Q: What does r²SCAN give for an added Be atom in a-Ru<sub>70</sub>Ta<sub>30</sub> (optimized from starting points in the largest free-volume pockets, avg. over sites) (remark: a learned potential made the glass)?
A: The magnetic moment of Be at the saddle point of the lowest-barrier hop is 0 μ_B and the minimum Be–neighbour separation at the saddle point of the most facile hop is 2.15 angstrom.